First-principles data

NaCl(100) [Fm-3m]/Rb2PtS2(001) [Immm] by r²SCAN+rVV10 with HSE06 band edges -> barrier height for holes going from NaCl to Rb2PtS2 -4.75 eV, barrier height for electrons going from Rb2PtS2 to NaCl -0.471 eV
Fm-3m CaS(100) on I4/mmm Rb2HgO2(001) by r²SCAN+rVV10 with HSE06 band edges -> barrier height for holes going from CaS to Rb2HgO2 1.81 eV, barrier height for electrons going from Rb2HgO2 to CaS 1.81 eV